According to PBE+D3(BJ), monoclinic ordered Al0.4In0.2Ga0.4P0.6As0.4 (Cm) (remark: doubtful: it includes the strain energy of another functional's geometry) has an enthalpy of formation of -0.4 eV/atom.
At the GGA-PBEsol level, the (100) surface plane of monoclinic Al2CuPt (P21) (4.7 Å film) shows a calculated band gap of 0.0 eV.
According to revPBE, the (110) surface plane of B2 RuTi (Pm-3m) (6.5 Å film) has a work function of 4.4 eV.
At the r²SCAN level, the (010) surface plane of orthorhombic O5Ta2 (Cmmm) (13.1 Å film) shows an IP of 5.9 eV.
According to SCAN, monoclinic B16LaLu2Y (Pm) (remark: doubtful: it includes the strain energy of another functional's geometry) has an enthalpy of formation of -0.6 eV/atom.
According to GGA-PBE, the (110) surface plane of cubic AgNi (Pm-3m) (4.2 Å film) has an electronic density of states near the Fermi level (within about 0.2 eV) of 1.671 states/eV per atom and a maximum local spin moment of 0.555 μ_B.
According to r²SCAN, an oxygen-on-nitrogen substitution (O_N) in InN (5.56% O) has a calculated E_LUMO − E_HOMO of 0.000 eV.
According to DFT-LDA, a sheet of 1T-VTe2 (P-3m1) (5 layers) has a total magnetic moment per atom of 0.0 μB per atom.